DFT results

LaCuGe (space group P$\bar{6}$m2), +1.5% (0001) biaxial strain, out-of-plane dimension fixed; SCAN; calculated band gap 0.0 eV
Pb$_4$H$_6$Cl$_{10}$Si$_4$ (space group P$\bar{1}$), at a pressure of 3 GPa; HSEsol; calculated band gap 2.7 eV
Sr2CuO2I (space group R-3m); evGW0@r2SCAN; calculated band gap 4.1 eV
CO$_2$-I; hybrid DFT (HSE06); calculated band gap 8.7 eV
Au$_2$CuIn (space group P4/mmm); hybrid DFT (HSE06); calculated band gap 0.0 eV
RbRuS2 (space group C2/c), at 1.5 GPa; hybrid DFT (HSE06); calculated band gap 0.0 eV
GeC (space group P63/mmc), -2.4% uniaxial strain along [0001]; evGW0@r2SCAN; calculated band gap 0.7 eV
Y2ZnIn (space group Imm2); HSE12; calculated band gap 0.0 eV
ZrIrNiSn (space group R3m), +2.4% uniaxial deformation along [11$\bar{2}$0]; TASK; calculated band gap 0.0 eV
Pb2CdSnSe2S2 (space group Pm), +1.6% biaxial strain in the (100) plane; DFT-PBEsol; calculated band gap 0.0 eV
Mg3BN3 (space group P4/mmm), +1.5% biaxial strain in the (100) plane, other dimensions held; M11; calculated band gap 6.2 eV
MgMn$_5$Te$_6$ (space group P3m1); hybrid DFT (HSE06); calculated band gap 2.0 eV
W2Mo2NbCrC6 (space group Cm), -3.6% biaxial strain in the (001) plane, other dimensions held; hybrid DFT (HSE06); calculated band gap 0.0 eV
LiGaO$_2$ (space group P6$_3$/mmc); DFT-PBEsol; calculated band gap 2.7 eV [experiment: LiGaO2 (orthorhombic, Pna21): band gap 5.6 eV]
LiCuZnHfS4 (space group P222); r2SCAN0; calculated band gap 3.4 eV
pyrochlore Y$_2$V$_2$O$_7$, +2.25% equibiaxial strain in (111); DFT-PBEsol; calculated band gap 0.0 eV
MgZn$_6$Se$_5$Te$_2$ (space group R3m), -0.8% equibiaxial strain in (0001); BEEF-vdW; calculated band gap 0.3 eV
VSn2PtS8 (space group P2/m), -3.6% uniaxial strain along [100], other dimensions held; OFR2; calculated band gap 0.0 eV
1T-PtS$_2$, +2.25% shear, axes [1$\bar{1}$00] and [0001]; HSE06+D3; calculated band gap 1.3 eV [experiment: unstrained PtS2 (P-3m1): band gap 0.95 eV (layer-type structure)]
C$_4$F$_{12}$O$_5$Sb$_2$ (space group C2/c), at a pressure of 4 GPa; HSE06+D3(BJ); calculated band gap 6.2 eV
CaCuO$_2$ (space group P2$_1$/m), at a pressure of 6 GPa; DFT (r2SCAN); calculated band gap 0.0 eV [experiment: CaCuO2 (P4/mmm) at ambient pressure: band gap 1.5 eV]
Cd4S3Se (space group Pmn21); hybrid DFT (HSE06); calculated band gap 2.0 eV
SiBi$_4$Se$_7$ (space group P$\bar{3}$m1), -4.5% (0001) biaxial strain, out-of-plane dimension fixed; mTASK; calculated band gap 0.7 eV
LaHfSbO$_6$ (space group P312), -0.5% equibiaxial strain in (11$\bar{2}$0); PBEsol0; calculated band gap 5.8 eV